{"formula": "chalcopyrite AgGaS2", "sg": "I-42d", "case": "+3.6% biaxial strain in the (100) plane", "xc": "SCAN", "hole eff. mass (directional harmonic avg.) [mₑ]": 0.495, "median photon energy hν for optical transitions [eV]": 5.839, "elastic strain energy [meV atom⁻¹]": 11.19, "average of the two in-plane principal stresses (tension taken as positive) [GPa]": 2.322}
{"formula": "C14H12Cl6Si2", "sg": "P-1, #2", "case": "pressurized to 1 GPa", "xc": "LDA", "remark": "doubtful", "hole eff. mass (directional harmonic avg.) [mₑ]": 5.389}
{"formula": "Ga2CS", "sg": "P-4m2, #115", "case": "using the Al2CS cell parameters", "xc": "PBEsol", "remark": "doubtful: the gap is so narrow that the bands may be inverted", "hole eff. mass (directional harmonic avg.) [mₑ]": 0.328}
{"formula": "Cd4Se3Te", "sg": "Cm", "case": "-1.2% biaxial strain in the (100) plane", "xc": "PBEsol", "remark": "doubtful: the gap is so narrow that the bands may be inverted", "hole eff. mass (directional harmonic avg.) [mₑ]": 0.130}
{"formula": "barium metaniobate (BaNb2O6)", "sg": "Pmma, #51", "case": "ε_biax = +1.6% in the (010) plane, all other strains zero", "xc": "EV93", "remark": "doubtful", "hole eff. mass (directional harmonic avg.) [mₑ]": 2.491}
{"formula": "Sb4TeSe3I4", "sg": "P3m1, #156", "xc": "LDA", "hole eff. mass (directional harmonic avg.) [mₑ]": 0.348}
{"formula": "CuAg3Hg2Si2S8", "sg": "P1", "xc": "r²SCAN", "hole eff. mass (directional harmonic avg.) [mₑ]": 0.691}
{"formula": "Cd3Mg3S2Te4", "sg": "P3m1, #156", "xc": "LDA", "hole eff. mass (directional harmonic avg.) [mₑ]": 0.303}
{"formula": "indium selenide chloride (InSeCl)", "sg": "P3m1, #156", "xc": "MS2", "remark": "doubtful", "hole eff. mass (directional harmonic avg.) [mₑ]": 0.493}
{"formula": "C32H30O8S2", "sg": "P-1, #2", "case": "pressurized to 1 GPa", "xc": "rev-vdW-DF2", "hole eff. mass (directional harmonic avg.) [mₑ]": 5.475}
{"formula": "SiC", "sg": "P3m1", "experimental value": "SiC (α, hexagonal, P63mc): hole mass = 1 m_e", "xc": "PBEsol+D3(BJ)", "hole eff. mass (directional harmonic avg.) [mₑ]": 0.576}
{"formula": "HfZrSnO6", "sg": "I4mm, #107", "xc": "MS-B86bl", "hole eff. mass (directional harmonic avg.) [mₑ]": 0.882}
{"formula": "cotunnite HfO2", "sg": "Pnma", "case": "+1.5% biaxial strain in the (001) plane", "xc": "mTASK", "hole eff. mass (directional harmonic avg.) [mₑ]": 1.127}
{"formula": "CrAlF6", "sg": "Fm-3m, #225", "case": "using the MoAlF6 cell parameters", "xc": "PBEsol", "remark": "doubtful", "hole eff. mass (directional harmonic avg.) [mₑ]": 5.109}
{"formula": "In4GaScN6", "sg": "Pmm2, #25", "xc": "PBEsol", "hole eff. mass (directional harmonic avg.) [mₑ]": 0.235}
{"formula": "TiP2O6F2", "sg": "P-3m1", "xc": "r2SCAN+D3(BJ)", "remark": "doubtful", "hole eff. mass (directional harmonic avg.) [mₑ]": 1.912}
{"formula": "MgPb3Se2Te2", "sg": "R3m", "case": "-3% biaxial strain in the (10-10) plane", "xc": "PBEsol", "hole eff. mass (directional harmonic avg.) [mₑ]": 0.122, "elastic strain energy [meV atom⁻¹]": 13.29, "average of the two in-plane principal stresses (tension taken as positive) [GPa]": -2.500}
{"formula": "Cu2CdGeSeS3", "sg": "P1, #1", "case": "P1 site ordering, fraction of unlike pairs = 50%", "xc": "r²SCAN", "hole eff. mass (directional harmonic avg.) [mₑ]": 0.298, "configurational energy relative to the ordered Cm structure containing 67% unlike pairs [meV atom⁻¹]": 18.67}
{"formula": "C3HClTe3", "sg": "P2_1/c, #14", "xc": "r2SCAN+D3(BJ)", "hole eff. mass (directional harmonic avg.) [mₑ]": 1.254}
{"formula": "Tl4MnSnF12", "sg": "R-3m, #166", "case": "+1% (0001) biaxial strain", "xc": "PBEsol", "hole eff. mass (directional harmonic avg.) [mₑ]": 2.494, "maximum local spin moment [μB]": 2.680, "elastic strain energy [meV atom⁻¹]": 0.002, "average of the two in-plane principal stresses (tension taken as positive) [GPa]": 0.260}
{"formula": "SiN2", "sg": "Pa-3", "case": "+2.4% biaxial strain in the (001) plane, other dimensions held", "xc": "mBJ", "remark": "doubtful", "hole eff. mass (directional harmonic avg.) [mₑ]": 0.733}
{"formula": "PNO2F6", "sg": "C2/m, #12", "xc": "r2SCAN+D3(BJ)", "remark": "doubtful", "hole eff. mass (directional harmonic avg.) [mₑ]": 8.940}
{"formula": "MnInSi", "sg": "Pnma, #62", "xc": "r2SCAN+rVV10", "remark": "doubtful", "hole eff. mass (directional harmonic avg.) [mₑ]": 3.428}
{"formula": "kesterite Cu2ZnGeS4", "sg": "I-4", "xc": "optB88-vdW", "hole eff. mass (directional harmonic avg.) [mₑ]": 0.263, "Voigt–Reuss–Hill shear modulus [GPa]": 31.29, "modulus of elasticity (Hill average) [GPa]": 82.51, "elastic stiffness constant C11 [GPa]": 100.8, "elastic stiffness constant C12 [GPa]": 63.06}
{"formula": "nitrogen dioxide (NO2)", "sg": "P-1, #2", "case": "pressurized to 3 GPa", "xc": "rVV10", "remark": "doubtful", "hole eff. mass (directional harmonic avg.) [mₑ]": 0.981}
{"formula": "Sr3V2O8", "sg": "R-3m", "xc": "r2SCAN-L", "remark": "doubtful", "hole eff. mass (directional harmonic avg.) [mₑ]": 2.290}
{"formula": "MgZn3O4", "sg": "Pmc2_1, #26", "xc": "PBEsol", "hole eff. mass (directional harmonic avg.) [mₑ]": 0.736}
{"formula": "Si2H2Cl4", "sg": "P21/c", "xc": "r2SCAN+rVV10", "remark": "doubtful", "hole eff. mass (directional harmonic avg.) [mₑ]": 6.054}
{"formula": "strontium sulfide (SrS)", "sg": "Pm-3m, #221", "case": "pressurized to 1.5 GPa", "xc": "rSCAN", "hole eff. mass (directional harmonic avg.) [mₑ]": 0.437}
{"formula": "Y3TaO7", "sg": "Cmcm", "case": "-2% biaxial strain in the (010) plane", "xc": "r²SCAN", "hole eff. mass (directional harmonic avg.) [mₑ]": 1.768, "elastic strain energy [meV atom⁻¹]": 11.96, "average of the two in-plane principal stresses (tension taken as positive) [GPa]": -7.145}
{"formula": "MgHg2ZnSe4", "sg": "Ama2, #40", "xc": "r²SCAN", "hole eff. mass (directional harmonic avg.) [mₑ]": 0.237}
{"formula": "Ba3ZrTi2O9", "sg": "Pmm2, #25", "xc": "PBEsol", "remark": "doubtful", "hole eff. mass (directional harmonic avg.) [mₑ]": 1.286}